Simulation summary

Crystal  Symmetry  Case  Method  Result
Mo2FeNiSr2Ba2O12  R-3m, no. 166  -  r2SCAN  bulk modulus 157 GPa
Ba3FeMo2O12 (barium iron molybdenum oxide)  C2/c, no. 15  -  r2SCAN+U  formation energy -2.3 eV/atom
TlAsO4  I4_1/amd, no. 141  -  r2SCAN+rVV10  volume 13 Å³/atom
Hf8N  Pnnm  (010) surface  r2SCAN  surface energy 2.1 J/m2